Computed values

* SeF (space group P1): r2SCAN+rVV10 shear modulus G 8.5 GPa, Young's modulus 21.0 GPa, Poisson coefficient 0.24, mass per unit volume 4.13 g cm⁻³, bulk modulus of elasticity 12.1 GPa, universal elastic anisotropy (A_U) 2.8
* CuAl5Te8 (space group #111): r2SCAN+rVV10 shear modulus G 22.4 GPa, Young's modulus 56.2 GPa, Poisson coefficient 0.26, mass per unit volume 4.80 g cm⁻³, bulk modulus of elasticity 38.7 GPa, universal elastic anisotropy (A_U) 0.85
* Zr2Cd (space group #139): r2SCAN meta-GGA shear modulus G 33.3 GPa, Young's modulus 88.5 GPa, Poisson coefficient 0.33, mass per unit volume 7.34 g cm⁻³, bulk modulus of elasticity 85.2 GPa, universal elastic anisotropy (A_U) 2.0
* Y4ScRh5 (space group P4/mmm): r2SCAN meta-GGA shear modulus G 38.1 GPa, Young's modulus 103 GPa, Poisson coefficient 0.36, mass per unit volume 7.90 g cm⁻³, bulk modulus of elasticity 122 GPa, universal elastic anisotropy (A_U) 0.05
* La3Ni3Zn (space group #63): r2SCAN meta-GGA shear modulus G 7.3 GPa, Young's modulus 21.3 GPa, Poisson coefficient 0.45, mass per unit volume 7.43 g cm⁻³, bulk modulus of elasticity 69.8 GPa, universal elastic anisotropy (A_U) 18
* YZr2Ag (space group #99): r2SCAN meta-GGA shear modulus G 37.9 GPa, Young's modulus 98.2 GPa, Poisson coefficient 0.29, mass per unit volume 6.65 g cm⁻³, bulk modulus of elasticity 79.4 GPa, universal elastic anisotropy (A_U) 0.71
* Sc8Ni3 (space group C2/m): r2SCAN meta-GGA shear modulus G 31.7 GPa, Young's modulus 83.7 GPa, Poisson coefficient 0.32, mass per unit volume 4.15 g cm⁻³, bulk modulus of elasticity 77.5 GPa, universal elastic anisotropy (A_U) 0.56
* Sc4PdCu2Al (space group R-3m): r2SCAN meta-GGA shear modulus G 40.4 GPa, Young's modulus 106 GPa, Poisson coefficient 0.32, mass per unit volume 5.12 g cm⁻³, bulk modulus of elasticity 96.4 GPa, universal elastic anisotropy (A_U) 0.63